r2SCAN meta-GGA gives LiBaSn3 (space group I-4m2) a formation energy from the elements of -0.50 eV atom⁻¹.
r2SCAN+D4 gives Si2AsPCl2 (space group Pm) a formation energy from the elements of -0.67 eV atom⁻¹.
r2SCAN meta-GGA predicts that ThWB2 (space group Pnma) has a formation energy from the elements of -0.30 eV atom⁻¹.
r2SCAN+rVV10 predicts that Na3AlSb2 (space group Ibam) has a formation energy from the elements of -0.49 eV atom⁻¹.
r2SCAN meta-GGA gives LaIr2Si2 (space group P4/nmm) a formation energy from the elements of -1.10 eV atom⁻¹.
r2SCAN meta-GGA predicts that La5LuIn2 (space group I4/mmm) has a formation energy from the elements of -0.35 eV atom⁻¹.
r2SCAN meta-GGA predicts that Ca2PtTe (space group Fm-3m) has a formation energy from the elements of -1.15 eV atom⁻¹.
r2SCAN meta-GGA gives Sc3Tc (space group Fm-3m) a formation energy from the elements of -0.01 eV atom⁻¹.
r2SCAN+rVV10 predicts that Ga(NH2)F2 (space group Cmcm) has a formation energy from the elements of -1.62 eV atom⁻¹.
r2SCAN+rVV10 gives Sc2BiAs (space group R-3m) a formation energy from the elements of -1.21 eV atom⁻¹.
r2SCAN meta-GGA gives PrPd2Si2 (space group I4/mmm) a formation energy from the elements of -0.96 eV atom⁻¹.
r2SCAN meta-GGA predicts that ScCrC2 (space group P63/mmc) has a formation energy from the elements of -0.39 eV atom⁻¹.
r2SCAN+rVV10 predicts that RaInPbH (space group Pmn21) has a formation energy from the elements of -0.46 eV atom⁻¹.
r2SCAN meta-GGA gives MoFeGa6 (space group Pmn21) a formation energy from the elements of -0.05 eV atom⁻¹.
r2SCAN+rVV10 gives ZrAsTe (space group P4/nmm) a formation energy from the elements of -1.00 eV atom⁻¹.
r2SCAN meta-GGA gives Cs2PbF4 (space group Pbcn) a formation energy from the elements of -2.75 eV atom⁻¹.
r2SCAN meta-GGA gives Sr2Ir5B4 (space group Fmmm) a formation energy from the elements of -0.65 eV atom⁻¹.
r2SCAN meta-GGA predicts that AuO (space group P42/mmc) has a formation energy from the elements of 0.05 eV atom⁻¹.
As measured, Tl2S (R-3) has a formation enthalpy of -97.1 kJ/mol (298 K). r2SCAN+rVV10 gives Tl2S (space group P-3m1) a formation energy from the elements of -0.40 eV atom⁻¹.
r2SCAN meta-GGA gives ThTe (space group Fm-3m) a formation energy from the elements of -1.17 eV atom⁻¹.
DFT (PBEsol) predicts that LiCuSb (space group F-43m) has a formation energy from the elements of -0.31 eV atom⁻¹.
r2SCAN meta-GGA predicts that Sr2GaPb (space group Amm2) has a formation energy from the elements of -0.62 eV atom⁻¹.
r2SCAN meta-GGA predicts that NbGa2Al (space group I4/mmm) has a formation energy from the elements of -0.37 eV atom⁻¹.
DFT (PBE) gives MoH2 (space group P63mc) a formation energy from the elements of 0.06 eV atom⁻¹.
HSE06+D3 predicts that InTeI (space group Pnnm) has a formation energy from the elements of -0.48 eV atom⁻¹.
r2SCAN meta-GGA gives CsLiWO4 (space group Cc) a formation energy from the elements of -2.42 eV atom⁻¹.
r2SCAN meta-GGA predicts that ZnHfF6 (space group P312) has a formation energy from the elements of -3.50 eV atom⁻¹.
optB86b-vdW predicts that HgB4N4 (space group P-6m2) has a formation energy from the elements of -1.14 eV atom⁻¹.
DFT (PBEsol) gives LiCoTaSe4 (space group R3m) a formation energy from the elements of -0.74 eV atom⁻¹.
r2SCAN+U+rVV10 predicts that SrMnBr6 (space group R-3) has a formation energy from the elements of -1.22 eV atom⁻¹.
r2SCAN+rVV10 gives Li3CuTiSe4 (space group P-42m) a formation energy from the elements of -1.15 eV atom⁻¹.
In the lab, CsCl (cubic, Pm-3m) shows a formation enthalpy of -442.7 kJ/mol (298 K). rev-vdW-DF2 gives rock-salt CsCl (space group Fm-3m) a formation energy from the elements of -2.14 eV atom⁻¹.